Simulation summary

a-InGaZnO4 (cooling rate 3 K/ps), Zn atom (bonded to 4 O; 1.78 Å from the defect) at an O vacancy (charge 0; the missing O was bonded to 1 In, 1 Ga and 1 Zn; nearest metals Ga at 1.5 Å, Zn at 1.8 Å, In at 1.8 Å, In at 3.4 Å and Zn at 3.4 Å) | DFT (r2SCAN) (remark: not checked against measurements; a learned potential made the glass; with the core hole its sign may differ) | initial-state ΔBE(Zn 1s) vs. the Zn mean in the defect-free film 0.52 eV | defect-induced initial-state shift in the Zn 1s binding energy of the same atom 0.59 eV